formula & space group & functional & energy of mixing from CoV and CoNb in the P4/mmm structure [meV/atom] \\
\hline
Co$_{2}$NbV & P4/mmm & RPA@r2SCAN & 17.72 \\